Compound; System; Theory; Remark; Result
clean Mo(110); "F atom (bonded to W, and to Mo of the surface; one of 3 alike) of intact adsorbed WF6, surface coverage 0.89 nm⁻²"; r²SCAN ΔSCF on r²SCAN+rVV10 geometries; "its lab check passed, but had no case like this; partly dissociated, with a bond stretched by over 18%; at best metastable, as a reacted form is lower"; core-level F 1s binding energy (from the Fermi level, calibrated to one measured line) 684.74 eV
the gas-phase dissociative ionization e⁻ + CrO2Me2 → Cr(O)Me2 + O⁺ + 2 e⁻; -; ωB97M-V//ωB97X-D3(BJ); "not checked against measurements; unsure, as CCSD(T) disagrees; the double hybrid and the other functionals disagree"; thermochemical threshold energy at 0 K 18.40 eV
distorted cubic TaN(100) without adsorbates; "surface Ta atom (bonded to 5 N, and to N of the adsorbate; 0.6 Å below the adsorbate-free surface's top heavy atom; one of 2 alike) beside intact adsorbed SiMe2(NMe2)2, surface coverage 0.65 nm⁻²"; r²SCAN ΔSCF on r²SCAN+rVV10 geometries; "its lab check passed, but had no case like this; the thin slab distorts; the surface is metastable, as it has a lower form; partly dissociated, with a bond stretched by over 18%; the slab is probably too thin, so it may be 0.4 eV off; its calibration, in a metal, may not carry over"; core-level Ta 4f7/2 binding energy (from the Fermi level, calibrated to one measured line) 23.85 eV
beta-Si3N4 (0001) with 6.0 OH and 6.0 NH groups per nm²; "reaction O-H* + MoO2Cl2 → O-MoO2Cl* + HCl at a full inhibitor layer of bis(dimethylamino)dimethylsilane (bound by SiMe2(NMe2)2 + H* → SiC4H12N* + C2H7N; 2.0 per nm²), less one molecule per cell,, in-plane cell area 1.50 nm², pressure of the gas 10 Pa"; transition-state theory on r²SCAN+rVV10; "not checked against measurements; the slab has a lower form; with estimated vibrations"; "log10 of the rate constant of desorption of the gaseous product in s⁻¹ (400 °C) 11.0; log10 of the reaction probability per collision (400 °C) -4.7"
substrate-free brookite-type TiO2 film ((001) orientation, 2 cation layers); pristine surface, indexed using lattice parameters 9.2, 5.4 and 5.1 Å; r²SCAN+rVV10; "not checked against measurements; the film left that phase as it relaxed, and what it became depends on the search"; mean cation Bader charge in cation layer 1 (counted from the surface, mean of both faces) 2.26 e
gaseous CH3NHCHCH2; p = 10 Pa, p(N2) = 100 Pa; unimolecular rate theory on ωB97M-V//PBE0-D3(BJ); "this method missed its lab check on main-group rates; faster routes may be missing"; "log10 of an upper bound on the total one-step unimolecular decomposition rate in s⁻¹ (100 °C) -23.8; log10 of an upper bound on the total one-step unimolecular decomposition rate in s⁻¹ (200 °C) -14.9; log10 of an upper bound on the total one-step unimolecular decomposition rate in s⁻¹ (300 °C) -9.2; log10 of an upper bound on the total one-step unimolecular decomposition rate in s⁻¹ (400 °C) -5.2; temperature at which an upper bound on the total one-step unimolecular decomposition rate reaches 0.01 s⁻¹ 515 °C"
the reaction Al(N(CH3)2)Cl* → AlCl* + N(CH3)2* on Al/Rh-terminated RhAl(110); -; rev-vdW-DF2; this method missed its lab check; activation barrier from the adsorbed reactant 0.70 eV
dissociation of adsorbed CH3CHCH2 into adsorbed CH3CHCH and H on Rh(211); -; rev-vdW-DF2; not checked against measurements; reaction energy (each species adsorbed separately) -0.02 eV